Simulation summary

crystal & system & theory & remark & permeation barrier (highest point on the lowest-barrier path through the glass, relative to the free gas) [eV] & percolation barrier for diffusion through the glass, measured from the deepest site [eV] & ΔE$_{ZPE}$ for the barrier to permeation [eV] \\
\hline
amorphous SiO$_{2}$ network & one HCl molecule, in the ring of 9 Si and 9 O forming one cell's limiting constriction, whose centre lies 2.51 Å from the nearest atom of the undistorted network, shortest contact 1.70 Å for H···O & r2SCAN+rVV10 & not checked against measurements; a learned potential made the glass & 0.11 & 0.53 & 0.06 \\